Calculated properties

formula & symmetry & case & functional & remark & result \\
\hline
cubic BAs & F4̄3m & S atom occupying an As lattice site & r²SCAN with HSE06 band edges & this method missed its lab check & (+/0) defect level above the top of the valence band 1.62 eV; (+/0) defect level below the bottom of the conduction band 0.21 eV \\
Si₂N₂O & Cmc2₁ & O vacancy, charge-state-specific ground-state geometry & r²SCAN & not checked against measurements & (2+/0) defect level above the top of the valence band 0.67 eV; ∂(ε(+2/0) − E_VBM)/∂P -37 meV/GPa; pressure coefficient of the energy separation from the (+2/0) level up to the CBM 103 meV/GPa \\
m-HfO₂ & - & O vacancy, O site with 4 Hf ligands, mean bond length 2.20 Å, net spin moment 1 μB when the charge is -1 and 2 μB when it is -2 & r²SCAN & the spin is unsure; one charge would lose its carrier to a band; this method missed its lab check & (−/2−) defect level above the top of the valence band 4.76 eV; (−/2−) defect level below the bottom of the conduction band -0.17 eV \\
In substituting for B in free-standing single-layer h-BN & - & - & HSE06 & the electrons may not be bound; such values missed their lab check & (−/2−) defect level above the top of the valence band 6.24 eV; ε(-1/-2) − E_vac -0.33 eV \\
Ge on Se's site in free-standing monolayer 2H-MoSe2 & - & - & HSE06 & the defect holds the carrier little better than the perfect sheet does; such values missed their lab check & (−/2−) defect level above the top of the valence band 2.12 eV; (−/2−) defect level below the bottom of the conduction band -0.14 eV; ε(-1/-2) − E_vac -3.60 eV \\
monoclinic ZrO₂ & - & native Zr interstitial, charge-state-specific ground-state geometry & r²SCAN & not checked against measurements & (3+/2+) defect level above the top of the valence band 2.85 eV; ∂(ε(+3/+2) − E_VBM)/∂P -18 meV/GPa; pressure coefficient of the energy separation from the (+3/+2) level up to the CBM 18 meV/GPa \\
CO on S's site in free-standing monolayer 2H-MoS2 & - & - & r²SCAN+rVV10+SOC & such values missed their lab check & (−/2−) defect level above the top of the valence band 2.36 eV; (−/2−) defect level below the bottom of the conduction band -0.63 eV; ε(-1/-2) − E_vac -3.77 eV \\
3C-SiC & F-43m & Ca on Si's site & DD-RSH-CAM & a charge may not be stable & (2+/+) defect level above the top of the valence band 0.31 eV; (2+/+) defect level below the bottom of the conduction band 2.13 eV; (+/0) defect level above the top of the valence band 0.92 eV; (+/0) defect level below the bottom of the conduction band 1.52 eV; (0/−) defect level above the top of the valence band 1.43 eV; (0/−) defect level below the bottom of the conduction band 1.01 eV \\